DFT results

| formula | space group | case | method | E_f [eV] |
|---|---|---|---|---|
| HCuOF | P21/c, No. 14 | neutral fluorine monovacancy (V_F), 32 atoms per supercell, pure elements as reference | r2SCAN+D4 | 3.8 |